[HSE06] Zr8W (I4/mmm), -1% biaxial strain in the (001) plane: average DOS within approximately ±0.2 eV of the Fermi level = 1.316 states/eV per atom
[PBEsol] Ba3In2Bi4 intermetallic (C2/m, no. 12), ε_[001] = +1.5%, uniaxial: average DOS within approximately ±0.2 eV of the Fermi level = 0.228 states/eV per atom, strain-induced change in total energy = 0.441 meV per atom, longitudinal stress in uniaxial tension (+) or compression (−) = 0.352 GPa
[PBEsol+SOC] Co6PdRu intermetallic (Pmm2, no. 25): average DOS within approximately ±0.2 eV of the Fermi level = 1.127 states/eV per atom, maximum spin magnetic moment on a single atom = 1.654 Bohr magnetons, largest orbital moment magnitude on any atom = 0.072 Bohr magnetons
[PBEsol] AgRu intermetallic (P4/mmm, no. 123), constrained to the AgCu lattice: average DOS within approximately ±0.2 eV of the Fermi level = 1.425 states/eV per atom, Fermi velocity averaged over the Fermi surface = 3.465 10⁵ m/s
[HSE12] ZrSc2Pt3In3 intermetallic (Amm2, no. 38): average DOS within approximately ±0.2 eV of the Fermi level = 0.362 states/eV per atom
[r2SCAN] TaTi3C2N2 (R-3m, no. 166): average DOS within approximately ±0.2 eV of the Fermi level = 0.338 states/eV per atom
[PBEsol] calcium copper arsenide CaCu2As2 (P4/nmm, no. 129): average DOS within approximately ±0.2 eV of the Fermi level = 0.268 states/eV per atom
[MS0] cobalt chromium titanium selenide CoCr2TiSe6 (R3, no. 146): average DOS within approximately ±0.2 eV of the Fermi level = 0.264 states/eV per atom, spin polarization P close to the Fermi level = -99.00 %, maximum spin magnetic moment on a single atom = 2.921 Bohr magnetons
[OFR2] TiNb4 intermetallic (I4/m, no. 87), at p = 1.5 GPa: average DOS within approximately ±0.2 eV of the Fermi level = 1.569 states/eV per atom
[PBEsol] HfRu2Cu (P4/mmm), at 12 GPa: average DOS within approximately ±0.2 eV of the Fermi level = 1.059 states/eV per atom
[HISS] Fe6PtPdNi2 intermetallic (P4mm, no. 99), (001)-plane biaxial strain: -1.5% (remark: doubtful: the run may have ended in a false, metastable or unconverged electronic or spin state): average DOS within approximately ±0.2 eV of the Fermi level = 0.339 states/eV per atom, spin polarization P close to the Fermi level = -41.86 %
[PBEsol] niobium titanium carbide Nb4TiC4 (I4/m, no. 87): average DOS within approximately ±0.2 eV of the Fermi level = 0.488 states/eV per atom
[LDA+U] NaNi2In2 intermetallic (C2/m, no. 12): average DOS within approximately ±0.2 eV of the Fermi level = 0.566 states/eV per atom
[LDA (VWN)] MnIr2 intermetallic (Cmcm, no. 63) (remark: not the ground state; doubtful): average DOS within approximately ±0.2 eV of the Fermi level = 0.977 states/eV per atom
[PBEsol] YAu4Ga (Cmmm), on the lattice of YCu4Ga: average DOS within approximately ±0.2 eV of the Fermi level = 0.448 states/eV per atom, Voigt–Reuss–Hill shear modulus = 111.9 GPa, VRH-averaged elastic modulus E = 308.8 GPa, Poisson's ratio (Voigt–Reuss–Hill average) = 0.380, longitudinal sound velocity vl (polycrystalline) = 5.699 km/s, vt (polycrystal) = 2.510 km/s
[PBEsol] zirconium telluride Zr2Te (Cmcm, no. 63), (010)-plane biaxial strain: +3%: average DOS within approximately ±0.2 eV of the Fermi level = 0.789 states/eV per atom, strain-induced change in total energy = 20.64 meV per atom, ⟨σ∥⟩ (tension positive) = 4.865 GPa
[BEEF-vdW] MgZr4N5 (Immm), -1.5% biaxial strain in the (001) plane: average DOS within approximately ±0.2 eV of the Fermi level = 0.251 states/eV per atom, strain-induced change in total energy = 8.522 meV per atom, ⟨σ∥⟩ (tension positive) = -7.571 GPa
[PBEsol] strontium chromium oxide Sr2Cr2O5 (Pmmm, no. 47), ferromagnetic (remark: doubtful): average DOS within approximately ±0.2 eV of the Fermi level = 0.619 states/eV per atom, spin polarization P close to the Fermi level = 87.02 %, maximum spin magnetic moment on a single atom = 1.808 Bohr magnetons
[PBEsol] Mn5W4 intermetallic (P-3m1, no. 164): average DOS within approximately ±0.2 eV of the Fermi level = 1.112 states/eV per atom, spin polarization P close to the Fermi level = -1.96 %, maximum spin magnetic moment on a single atom = 1.043 Bohr magnetons
[LDA] TaW2B4 (Immm), +3.38% shear strain between [100] and [010]: average DOS within approximately ±0.2 eV of the Fermi level = 0.301 states/eV per atom, strain-induced change in total energy = 9.485 meV per atom, shear stress component = 9.399 GPa
[r2SCAN+rVV10] TiHf2Se3Te3 (P3m1, no. 156) (remark: doubtful: the average over energy may be far from the value at the Fermi level itself, and can even change the other way): average DOS within approximately ±0.2 eV of the Fermi level = 0.218 states/eV per atom
[r2SCAN+SOC] A15 PdV3, shear strain of +3.6% between the [110] and [001] directions: average DOS within approximately ±0.2 eV of the Fermi level = 1.484 states/eV per atom, strain-induced change in total energy = 3.771 meV per atom, shear stress component = 2.514 GPa
[PBEsol] rocksalt tungsten carbide: average DOS within approximately ±0.2 eV of the Fermi level = 0.537 states/eV per atom, Fermi velocity averaged over the Fermi surface = 7.304 10⁵ m/s, E − E(WC-type) = 453.9 meV per atom
[PBEsol+D3] AlSbSiS (P3m1, no. 156), constrained to the AlAsSiS lattice: average DOS within approximately ±0.2 eV of the Fermi level = 0.152 states/eV per atom, Fermi velocity averaged over the Fermi surface = 4.470 10⁵ m/s